DFT results

TASK on r2SCAN geometries run on 3C-SiC (F-43m) with Sn on 1.56% of the C sites (7.6×10²⁰ cm⁻³), periodic array of neutral dopants, at the undoped r2SCAN lattice, no spin-orbit coupling (remark: not checked against measurements) finished: calculated mean energy of the lowest impurity band in the gap (above the valence band edge) = 0.74 eV, calculated bottom of the lowest impurity band in the gap (above the valence band edge) = 0.54 eV, calculated top of the lowest impurity band in the gap (above the valence band edge) = 1.24 eV, filling of the lowest impurity band in the gap = 100 %, share on Sn of the lowest impurity band in the gap = 34 %, share on Sn's neighbors of the lowest impurity band in the gap = 21 %